Calculated properties

| Formula | Symmetry | System | Functional | Remark | Surface energy [J/m2] |
|---|---|---|---|---|---|
| In<sub>5</sub>PAs<sub>4</sub>(100) surface | Imm2, No. 44 | 6.4 Å film | hybrid DFT (HSE06) | - | 0.60 |
| tetragonal FeSi<sub>2</sub>(101) surface | - | 4.8 Å film | SG4 | doubtful: it includes the strain energy of another functional's geometry | 1.67 |
| LaCoGeN(100) surface | P4/nmm, No. 129 | 9.6 Å film | MACE-MPA-0 (machine-learned potential) | - | 1.36 |
| LaAg2Al2 | P4/nmm | (100) surface, 11.0 Å film | r²SCAN+D3(BJ)-ATM | - | 1.35 |